Computed values

According to r²SCAN on HSE06 geometries, B on N's site next to interstitial H in h-BN [P63/mmc] (at the measured lattice, charge 0, spin 1/2, about Cs symmetry, nucleus: B with 1 H at 1.38 Å, 2 N at 1.43 Å and 1 B at 1.69 Å, 1.69 Å from the atom with the most spin) has a quadrupole coupling eQVzz/h of ¹¹B of 2.94 MHz and a net spin on the atom (in its Voronoi cell) of 0.225 electrons.
At the hybrid DFT (HSE06) level, Al on Si's site next to B on Si's site in 3C-SiC [F-43m] (3C polytype, charge -1, spin 1/2, about Cs symmetry, nucleus: B with 4 C at 1.69 to 1.86 Å, part of the defect, 1.69 Å from the atom with the most spin) shows a quadrupole coupling eQVzz/h of ¹¹B of 1.04 MHz, a field-gradient asymmetry η of 0.21, a net spin on the atom (in its Voronoi cell) of 0.007 electrons, a net s spin on the atom (in its PAW sphere) of -0.004 electrons and a net p spin on the atom (in its PAW sphere) of 0.002 electrons.